Simulation summary

Within HSE06 on r2SCAN+rVV10 geometries, ZrO$_2$, tetragonal, S.G. P42/nmc, cation sites 6.25% Ba and 6.25% W (stress-free, Zr$_{28}$Ba$_2$W$_2$O$_{64}$ SQS supercell, one configuration) (remark: not checked against measurements; the tetragonal cell is distorted, and is tetragonal only on average) is found to have a HOMO offset relative to the polar orthorhombic Pca2_1 phase, with levels aligned at the anions of -0.09 eV and a conduction band edge relative to that of the polar Pca21 phase, with levels aligned at the anions of 0.23 eV.